DFT results

α-cristobalite SiO2(101) with 4.9 F per nm², ligand transfer F* + SnCl2 → Cl* + SnFCl, which hands Cl to a top Si atom (originally bonded to 3 O and 1 F), 1.63 nm² cell | r2SCAN+rVV10 | ZPE correction to E_a (from the adsorbed state): -0.02 eV | zero-point correction to the apparent activation barrier, measured from the separated reactants: -0.01 eV | ΔZPE_ads (before reaction): 0.01 eV | zero-point vibrational energy correction to the overall reaction energy, separated reactants to separated products: -0.02 eV
monoclinic HfO₂, substitutional Al on the Hf site paired with substitutional W on the Hf site, charge -1, spin 1, about C1 symmetry, nucleus: W with 7 O at 2.04 to 2.20 Å, part of the defect and with the most spin | r2SCAN on HSE06 geometries (remark: transition-metal guests' couplings missed their lab check; the orbital term is left out, and may be large; the isotropic part lacks core polarization; in a test radical the isotropic part was over 25% off the all-electron value) | anisotropic ¹⁸³W hyperfine coupling constant b (A∥ = a + 2b): -8.24 MHz